Computed values

(10-11)-oriented W6Fe7 μ phase surface, t_film = 8.0 Å | PBEsol | density of states within about 0.2 eV of the Fermi energy 1.256 states/eV per atom | spin polarization near the Fermi level -12.86 % | largest single-site spin moment (m_max) 2.222 Bohr magnetons
W2RuNi (No. 139) | PBEsol | density of states within about 0.2 eV of the Fermi energy 0.476 states/eV per atom | average Fermi velocity 6.371 10⁵ m/s | Voigt–Reuss–Hill shear modulus 139.1 GPa | Young's modulus (Voigt–Reuss–Hill average) 363.0 GPa | C11 409.9 GPa | C12 297.5 GPa
Hf4VN4 (I4/m) | PBEsol | density of states within about 0.2 eV of the Fermi energy 0.382 states/eV per atom | Voigt–Reuss–Hill shear modulus 146.6 GPa | Young's modulus (Voigt–Reuss–Hill average) 365.8 GPa | C11 440.4 GPa | C12 187.6 GPa | C13 92.77 GPa
(100)-oriented Sn2MnTe4 surface (No. 12), t_film = 13.5 Å | PBEsol | density of states within about 0.2 eV of the Fermi energy 0.420 states/eV per atom | spin polarization near the Fermi level 28.70 % | largest single-site spin moment (m_max) 3.690 Bohr magnetons
(10-10)-oriented CoAuCuSn3 surface (No. 164), t_film = 10.6 Å | PBEsol | density of states within about 0.2 eV of the Fermi energy 0.616 states/eV per atom
(110)-oriented CuAuSn surface (No. 216), t_film = 4.3 Å | TM (remark: doubtful) | density of states within about 0.2 eV of the Fermi energy 0.734 states/eV per atom
(100)-oriented NbPd surface (No. 12), t_film = 13.6 Å | r2SCAN+SOC | density of states within about 0.2 eV of the Fermi energy 0.893 states/eV per atom
(100)-oriented AgCu4Al2 surface (No. 139), t_film = 4.5 Å | r2SCAN (remark: doubtful) | density of states within about 0.2 eV of the Fermi energy 0.422 states/eV per atom
CrAl2, (001) film, about 12 Å thick, with Mg for the outermost Al | HSEsol | density of states within about 0.2 eV of the Fermi energy 0.387 states/eV per atom | spin polarization near the Fermi level -19.41 % | largest single-site spin moment (m_max) 3.647 Bohr magnetons
ordered Sr0.5Ca0.5Si2 (No. 119) | optB86b-vdW | density of states within about 0.2 eV of the Fermi energy 0.277 states/eV per atom
(11-20)-oriented TaW4Mo surface (No. 164), t_film = 11.2 Å | WC | density of states within about 0.2 eV of the Fermi energy 0.618 states/eV per atom
Ba2Sr4Bi3O2 (I4/mmm), (100) surface, 7.6 Å film | PBEsol | density of states within about 0.2 eV of the Fermi energy 0.627 states/eV per atom
(100)-oriented TaRh surface (No. 51), t_film = 13.6 Å | r2SCAN | density of states within about 0.2 eV of the Fermi energy 0.621 states/eV per atom
Mg5Pd4Sn (P4/mmm), (110) surface, 8.8 Å film | r2SCAN | density of states within about 0.2 eV of the Fermi energy 0.355 states/eV per atom
Hf3TiIn (Cmcm) | r2SCAN | density of states within about 0.2 eV of the Fermi energy 0.866 states/eV per atom
BaIr2GaSn (P4/nmm), (100) surface, 8.9 Å film | r2SCAN+SOC | density of states within about 0.2 eV of the Fermi energy 0.514 states/eV per atom